Calculated properties

Compound; System; Theory; Remark; Length of the shortest silicon–silicon bond [Å]; Si-Si bond length (max) [Å]; Si–O bond length to the adsorbate [Å]
bare Si(100) slab with p(2×2) dimer buckling; "surface Si atom (bonded to 3 Si, and to O of the adsorbate; 0.4 Å below the adsorbate-free surface's top heavy atom) beside reacted Si(OEt)4 (split into C6H15O3Si (on Si) and C2H5O (on Si)), adsorbate coverage of 0.85 per nm²"; r2SCAN+rVV10; other products may be lower; 2.34; 2.41; 1.83